Relaxed structures from a DFT study of interstitial Cu at the P core of the 30° Shockley partial in BP (F-43m)

They can include metastable forms and reference structures, such as a clean host or a free molecule. Learned potentials proposed many of the starting structures, and made any amorphous part.

The defect in the dipole's cell (B288CuP288, charge +3), relaxed in r2SCAN:
577
Lattice="17.1489 -15.7539 0.7958 16.2748 15.7539 -0.6512 0 0 12.8304" pbc="T T T"
P 10.005 7.542 -0.249
B 11.876 8.19 -0.158
B 22.996 8.186 -0.199
B 13.821 2.948 -0.052
P 13.771 4.914 -0.106
P 19.336 4.911 -0.085
B 15.625 5.563 -0.085
B 21.174 5.57 -0.127
P 15.606 7.529 -0.098
P 21.155 7.525 -0.138
B 17.46 8.177 -0.094
P 17.465 10.142 -0.072
P 11.892 10.168 -0.139
B 13.766 10.809 -0.081
B 19.315 10.79 -0.09
P 17.545 2.291 -0.015
B 19.38 2.949 -0.04
P 13.814 12.777 -0.014
P 19.338 12.753 -0.036
B 15.686 13.433 0.008
P 10.353 -0.363 0.11
P 15.795 -0.33 0.083
B 12.139 0.321 0.058
B 17.625 0.326 0.066
B 10.377 -2.34 0.229
B 21.473 -2.281 0.213
P 23.42 -5.547 0.361
B 8.579 -5.027 0.371
B 25.29 -4.864 0.449
P 8.593 -3.115 0.351
P 25.294 -2.861 0.407
P 6.72 -5.631 0.464
B 4.904 -2.354 0.568
B 27.209 -2.253 0.726
P 4.966 -0.364 0.705
B 3.185 0.336 0.794
P 32.964 -0.333 0.926
B 31.148 0.339 0.971
P 3.365 2.315 0.962
B 5.263 2.956 1.033
P 27.366 -0.285 1.09
P 5.306 4.928 1.103
B 27.602 3.022 1.229
P 27.623 4.965 1.26
B 7.188 5.554 1.255
B 9.069 8.213 1.322
P 9.152 2.255 1.418
P 25.771 2.393 1.412
P 10.964 4.909 1.42
B 23.937 5.606 1.373
P 23.924 7.546 1.379
P 7.705 -0.504 1.454
B 11.008 2.938 1.483
B 22.145 2.966 1.504
P 16.559 4.91 1.529
P 22.107 4.924 1.464
B 12.826 5.566 1.479
B 18.406 5.561 1.518
P 12.813 7.538 1.461
P 18.385 7.522 1.506
B 14.676 8.184 1.501
B 20.231 8.171 1.478
P 20.227 10.126 1.495
P 14.687 10.153 1.525
B 16.548 10.802 1.541
B 20.409 0.333 1.642
P 14.763 2.292 1.578
P 20.319 2.297 1.564
B 16.607 2.945 1.576
P 16.588 12.769 1.602
B 18.445 13.426 1.594
B 16.822 -12.768 1.747
P 13.026 -0.34 1.703
P 18.577 -0.327 1.672
P 24.077 -0.278 1.666
B 9.413 0.306 1.667
B 14.858 0.328 1.678
P 14.969 -13.431 1.758
P 16.869 -10.802 1.809
B 18.729 -10.15 1.826
P 18.747 -8.182 1.849
B 15.039 -7.529 1.844
P 15.024 -5.568 1.832
B 16.869 -4.912 1.823
P 11.3 -2.981 1.835
P 16.826 -2.948 1.775
B 13.12 -2.304 1.782
B 18.67 -2.292 1.773
B 13.189 -10.14 1.854
P 13.194 -8.185 1.872
B 20.61 -7.533 1.891
P 20.604 -5.561 1.872
B 11.324 -4.94 1.882
B 22.465 -4.901 1.931
P 22.433 -2.929 1.864
B 7.648 -2.433 1.927
B 24.285 -2.234 1.922
P 24.354 -8.207 2.029
B 9.499 -7.567 1.966
P 9.494 -5.624 1.968
B 25.763 0.534 1.99
P 26.233 -5.549 2.095
B 5.798 -4.989 2.092
P 5.804 -3.047 2.119
B 28.114 -4.92 2.249
P 28.155 -2.947 2.32
B 6.056 0.317 2.277
B 30.054 -2.312 2.39
P 2.265 -0.34 2.373
B 0.448 0.337 2.418
P 30.244 -0.333 2.558
B 28.462 0.338 2.64
P 6.216 2.273 2.631
P 28.515 2.332 2.781
B 8.135 2.873 2.935
P 8.134 4.877 2.901
B 26.702 5.615 2.883
B 24.844 3.113 2.978
P 24.843 5.013 2.973
B 10.006 5.552 2.99
P 10.005 7.543 2.959
B 23 8.176 3.01
P 11.961 2.284 3.136
P 23.059 2.332 3.113
P 13.767 4.912 3.103
P 19.339 4.909 3.122
B 15.622 5.562 3.123
B 21.179 5.567 3.079
P 15.606 7.529 3.109
P 21.156 7.522 3.07
B 11.875 8.192 3.051
B 17.46 8.177 3.114
P 17.466 10.143 3.135
P 11.89 10.171 3.071
B 13.764 10.81 3.13
B 19.32 10.791 3.118
B 23.095 0.354 3.218
P 17.55 2.291 3.191
B 13.814 2.945 3.159
B 19.386 2.947 3.166
P 13.809 12.779 3.199
P 19.348 12.754 3.171
B 15.68 13.433 3.221
P 17.726 -13.432 3.342
P 10.237 -0.374 3.35
P 15.808 -0.329 3.287
P 21.307 -0.317 3.281
B 12.074 0.322 3.298
B 17.641 0.327 3.268
B 14.074 -12.761 3.385
B 19.598 -12.77 3.364
P 14.105 -10.799 3.441
P 19.651 -10.804 3.431
B 15.953 -10.146 3.422
P 15.964 -8.182 3.444
B 17.817 -7.53 3.449
P 17.805 -5.564 3.436
B 14.094 -4.918 3.435
P 14.054 -2.956 3.39
P 19.615 -2.947 3.402
B 10.371 -2.333 3.443
B 15.888 -2.294 3.367
B 21.461 -2.28 3.424
B 21.525 -10.163 3.491
P 10.429 -8.2 3.547
P 21.547 -8.186 3.51
B 12.269 -7.537 3.486
P 12.257 -5.582 3.476
B 19.658 -4.912 3.457
B 23.418 -7.537 3.6
P 23.422 -5.548 3.568
B 8.547 -4.986 3.589
P 8.57 -3.028 3.576
P 25.307 -2.873 3.607
Cu 7.452 -0.883 3.625
P 6.709 -5.631 3.677
B 25.295 -4.87 3.654
B 4.928 -2.359 3.785
B 27.234 -2.266 3.916
P 5.054 -0.371 3.92
B 25.799 0.53 3.878
B 3.226 0.34 3.968
P 27.478 -0.3 4.191
P 32.944 -0.333 4.154
B 31.122 0.338 4.204
P 3.372 2.315 4.161
B 5.268 2.948 4.234
P 5.309 4.924 4.307
B 27.617 3.027 4.407
P 25.794 2.387 4.48
P 27.627 4.967 4.459
B 7.19 5.552 4.461
B 9.069 8.214 4.531
P 9.114 2.242 4.642
P 10.955 4.901 4.63
B 23.936 5.607 4.607
P 23.924 7.547 4.604
B 10.989 2.924 4.696
B 22.141 2.967 4.722
P 16.56 4.909 4.735
P 22.105 4.926 4.681
B 12.821 5.56 4.688
B 18.405 5.56 4.725
P 12.811 7.534 4.669
P 18.383 7.521 4.714
B 14.675 8.181 4.709
B 20.229 8.169 4.686
P 20.223 10.123 4.707
P 14.689 10.151 4.732
B 16.55 10.801 4.748
P 24.183 -0.271 4.764
P 14.766 2.292 4.782
P 20.315 2.297 4.78
B 16.609 2.945 4.782
P 16.592 12.768 4.807
B 18.45 13.426 4.798
P 13.043 -0.338 4.896
P 18.567 -0.328 4.896
B 14.867 0.327 4.872
B 20.392 0.332 4.872
P 14.963 -13.431 4.973
B 16.819 -12.768 4.96
P 16.868 -10.802 5.018
B 18.728 -10.149 5.035
P 15.024 -5.567 5.04
B 16.868 -4.913 5.031
P 11.301 -2.981 5.045
P 16.824 -2.948 4.984
B 13.122 -2.303 4.987
B 18.667 -2.293 4.984
B 9.251 0.291 4.979
B 13.191 -10.138 5.059
P 13.195 -8.183 5.079
P 18.748 -8.181 5.057
B 15.039 -7.529 5.052
B 20.611 -7.531 5.098
P 20.607 -5.558 5.079
B 11.325 -4.94 5.085
B 22.47 -4.896 5.137
P 22.444 -2.92 5.067
B 24.309 -2.226 5.113
P 24.354 -8.208 5.236
B 9.499 -7.567 5.164
P 9.495 -5.624 5.164
P 26.23 -5.547 5.305
B 5.79 -4.992 5.31
B 7.605 -2.418 5.293
P 5.783 -3.052 5.368
B 28.109 -4.916 5.462
P 28.145 -2.938 5.537
B 30.038 -2.306 5.605
P 2.295 -0.342 5.566
B 0.475 0.338 5.609
B 5.883 0.336 5.609
P 7.59 -0.496 5.807
P 30.16 -0.322 5.793
B 28.313 0.36 5.877
P 6.18 2.289 5.864
P 28.47 2.337 5.993
P 8.127 4.88 6.114
B 26.707 5.604 6.088
B 8.118 2.882 6.154
B 24.906 2.961 6.177
P 24.874 4.933 6.176
B 10.003 5.552 6.2
P 10.004 7.541 6.166
B 22.995 8.187 6.218
P 11.968 2.283 6.34
P 23.085 2.312 6.314
P 13.769 4.913 6.31
P 19.335 4.911 6.33
B 15.623 5.562 6.331
B 21.174 5.57 6.288
P 15.605 7.528 6.317
P 21.155 7.524 6.279
B 11.876 8.19 6.257
B 17.459 8.176 6.322
P 17.464 10.141 6.345
P 11.892 10.168 6.276
B 13.766 10.808 6.334
B 19.314 10.79 6.328
B 23.228 0.357 6.399
P 17.545 2.291 6.399
B 13.817 2.946 6.364
B 19.38 2.949 6.375
P 13.814 12.777 6.401
P 19.335 12.753 6.385
B 15.686 13.433 6.424
P 17.735 -13.432 6.547
P 15.794 -0.33 6.497
P 21.378 -0.318 6.468
B 12.122 0.318 6.482
B 17.624 0.326 6.479
B 14.052 -12.767 6.595
B 19.604 -12.772 6.571
P 14.097 -10.802 6.649
P 19.654 -10.805 6.637
B 15.949 -10.149 6.63
P 17.806 -5.563 6.643
B 14.09 -4.918 6.643
P 14.05 -2.955 6.599
P 19.621 -2.943 6.607
B 15.884 -2.295 6.575
B 21.473 -2.281 6.628
P 10.329 -0.372 6.556
B 21.527 -10.165 6.698
P 15.963 -8.183 6.652
P 21.547 -8.187 6.716
B 12.267 -7.539 6.694
B 17.817 -7.53 6.656
P 12.252 -5.583 6.685
B 19.661 -4.91 6.664
B 10.371 -2.344 6.652
P 10.425 -8.201 6.754
B 23.418 -7.536 6.808
P 23.421 -5.547 6.776
B 8.576 -5.023 6.792
P 8.587 -3.11 6.798
P 25.294 -2.861 6.822
P 6.718 -5.631 6.885
B 25.29 -4.864 6.864
B 4.896 -2.346 7.001
B 27.209 -2.253 7.141
P 4.939 -0.352 7.156
B 3.163 0.341 7.218
P 32.965 -0.333 7.341
B 31.148 0.339 7.385
P 3.359 2.318 7.381
P 27.367 -0.285 7.505
B 5.257 2.964 7.458
P 5.303 4.932 7.522
B 27.603 3.022 7.644
P 27.623 4.965 7.675
B 7.186 5.557 7.672
B 9.069 8.214 7.738
P 9.144 2.248 7.844
P 25.771 2.393 7.827
P 10.961 4.906 7.836
B 23.938 5.606 7.788
P 23.925 7.546 7.794
B 11.003 2.933 7.902
B 22.146 2.965 7.919
P 16.559 4.91 7.944
P 22.107 4.924 7.879
B 12.824 5.564 7.895
B 18.406 5.561 7.934
P 12.812 7.536 7.877
P 18.385 7.522 7.922
B 14.675 8.183 7.917
B 20.231 8.172 7.894
P 20.229 10.127 7.913
P 14.687 10.153 7.941
P 14.763 2.292 7.992
P 20.319 2.297 7.979
B 16.607 2.945 7.991
B 16.547 10.802 7.957
P 16.586 12.769 8.019
B 18.44 13.428 8.012
P 7.673 -0.538 8.116
P 13.028 -0.34 8.119
P 18.578 -0.328 8.086
P 24.078 -0.277 8.081
B 9.389 0.298 8.133
B 14.859 0.327 8.09
B 20.41 0.333 8.056
P 14.969 -13.431 8.173
B 16.822 -12.768 8.163
P 16.869 -10.803 8.224
B 18.729 -10.15 8.241
P 15.024 -5.568 8.246
B 16.87 -4.913 8.237
P 16.827 -2.948 8.189
B 13.118 -2.304 8.199
B 18.67 -2.293 8.188
B 13.189 -10.14 8.269
P 13.194 -8.185 8.287
P 18.747 -8.182 8.265
B 15.039 -7.529 8.259
B 20.61 -7.533 8.306
P 20.604 -5.561 8.287
B 11.323 -4.941 8.298
B 22.465 -4.901 8.346
P 11.296 -2.982 8.259
P 22.433 -2.929 8.279
B 24.285 -2.233 8.338
P 24.353 -8.206 8.444
B 9.5 -7.567 8.38
P 9.494 -5.624 8.386
B 7.646 -2.442 8.392
B 25.764 0.535 8.405
P 26.233 -5.548 8.51
B 5.797 -4.984 8.511
P 5.806 -3.04 8.55
B 28.114 -4.92 8.664
P 28.155 -2.946 8.736
B 6.016 0.306 8.728
B 30.054 -2.312 8.806
P 2.253 -0.339 8.796
B 0.441 0.337 8.837
P 30.245 -0.333 8.973
B 28.463 0.338 9.055
P 6.21 2.271 9.053
P 28.515 2.332 9.197
P 8.132 4.878 9.318
B 26.702 5.614 9.297
B 8.13 2.876 9.354
B 24.844 3.112 9.393
P 24.843 5.013 9.388
B 10.005 5.553 9.406
P 10.004 7.543 9.374
B 23.002 8.178 9.425
P 23.059 2.331 9.528
P 13.768 4.912 9.518
P 19.34 4.91 9.537
B 15.623 5.562 9.538
B 21.18 5.568 9.494
P 15.606 7.529 9.524
P 21.158 7.523 9.485
B 11.875 8.192 9.466
B 17.46 8.178 9.529
P 11.89 10.171 9.487
B 13.763 10.81 9.545
B 19.32 10.793 9.533
B 23.095 0.354 9.633
P 11.965 2.282 9.551
P 17.551 2.291 9.605
B 13.815 2.945 9.573
B 19.387 2.947 9.581
P 17.467 10.144 9.551
P 13.808 12.779 9.615
P 19.352 12.758 9.585
B 15.678 13.433 9.637
P 15.811 -0.329 9.7
P 21.307 -0.317 9.696
B 12.083 0.319 9.711
B 17.643 0.327 9.682
P 17.724 -13.432 9.759
B 14.074 -12.761 9.8
B 19.595 -12.769 9.783
P 19.65 -10.803 9.848
B 15.953 -10.146 9.837
B 14.095 -4.919 9.85
P 14.055 -2.957 9.804
P 19.615 -2.947 9.817
B 15.889 -2.295 9.781
B 21.462 -2.28 9.839
P 10.257 -0.372 9.776
P 14.105 -10.799 9.856
B 21.523 -10.159 9.909
P 15.964 -8.182 9.859
P 21.546 -8.184 9.926
B 12.27 -7.538 9.901
B 17.817 -7.53 9.864
P 12.258 -5.584 9.891
P 17.805 -5.564 9.851
B 19.658 -4.912 9.872
B 10.359 -2.33 9.862
P 10.43 -8.201 9.962
B 23.417 -7.535 10.016
P 23.422 -5.548 9.983
B 8.558 -4.973 10.003
P 8.552 -3.018 10
P 25.307 -2.873 10.023
P 6.718 -5.628 10.091
B 25.295 -4.869 10.069
B 4.93 -2.349 10.195
B 27.233 -2.265 10.331
P 5.053 -0.368 10.313
B 25.799 0.53 10.293
B 3.233 0.33 10.387
P 27.479 -0.299 10.607
P 32.941 -0.333 10.572
B 31.12 0.338 10.622
P 3.372 2.311 10.577
B 5.267 2.951 10.649
P 5.308 4.926 10.723
B 27.617 3.027 10.822
P 25.794 2.387 10.895
P 27.628 4.967 10.874
B 7.189 5.554 10.876
B 9.068 8.215 10.947
P 10.958 4.903 11.044
B 23.937 5.607 11.021
P 23.925 7.546 11.018
P 9.123 2.242 11.051
B 10.994 2.928 11.109
B 22.141 2.967 11.137
P 16.561 4.91 11.15
P 22.105 4.926 11.096
B 12.822 5.561 11.102
B 18.406 5.561 11.139
P 12.812 7.535 11.084
P 18.385 7.522 11.128
B 14.676 8.182 11.124
B 20.23 8.171 11.1
P 20.226 10.125 11.12
P 14.689 10.151 11.147
P 24.182 -0.271 11.18
P 14.769 2.292 11.197
P 20.315 2.297 11.195
B 16.61 2.946 11.197
B 16.55 10.801 11.163
P 16.592 12.768 11.222
B 18.45 13.426 11.211
P 13.056 -0.338 11.307
P 18.567 -0.328 11.311
B 14.875 0.327 11.286
B 20.392 0.332 11.287
P 14.963 -13.431 11.389
B 16.819 -12.767 11.377
P 16.867 -10.802 11.434
B 16.869 -4.912 11.446
P 16.825 -2.948 11.399
B 13.124 -2.303 11.4
B 18.667 -2.293 11.399
B 9.29 0.291 11.364
B 13.192 -10.138 11.474
B 18.727 -10.149 11.451
P 13.195 -8.183 11.495
P 18.747 -8.18 11.473
B 15.039 -7.529 11.467
B 20.611 -7.53 11.515
P 15.024 -5.568 11.456
P 20.606 -5.557 11.495
B 11.327 -4.942 11.499
P 11.302 -2.983 11.454
P 22.444 -2.92 11.482
B 24.308 -2.226 11.528
B 9.501 -7.569 11.579
P 9.498 -5.629 11.574
B 22.47 -4.896 11.552
P 24.354 -8.207 11.651
P 26.23 -5.546 11.72
B 5.793 -4.989 11.719
B 7.624 -2.436 11.656
P 5.796 -3.049 11.764
B 28.109 -4.915 11.877
P 28.144 -2.938 11.952
B 30.038 -2.306 12.02
P 7.618 -0.534 11.973
P 2.295 -0.341 11.979
B 0.476 0.337 12.028
B 5.911 0.319 11.963
P 30.159 -0.322 12.209
B 28.313 0.36 12.293
P 6.19 2.278 12.266
P 28.47 2.337 12.409
P 8.129 4.88 12.526
B 26.708 5.604 12.504
B 8.124 2.881 12.561
B 24.906 2.961 12.593
P 24.874 4.932 12.591
B 10.004 5.553 12.613
P 23.085 2.312 12.73
B 23.228 0.357 12.814
P 11.974 2.285 12.752
P 21.378 -0.318 12.884
P 17.736 -13.433 12.963
B 14.051 -12.767 13.011
B 19.605 -12.773 12.985
B 15.948 -10.148 13.046
P 14.052 -2.956 13.013
P 19.62 -2.943 13.023
B 15.885 -2.295 12.99
P 14.097 -10.802 13.065
P 19.654 -10.806 13.052
B 21.527 -10.164 13.113
P 15.963 -8.183 13.067
P 21.547 -8.187 13.132
B 12.267 -7.54 13.11
B 17.816 -7.529 13.072
P 12.253 -5.584 13.099
P 17.806 -5.563 13.058
B 14.091 -4.918 13.059
B 19.661 -4.91 13.079
P 10.425 -8.201 13.17
B 23.418 -7.536 13.223
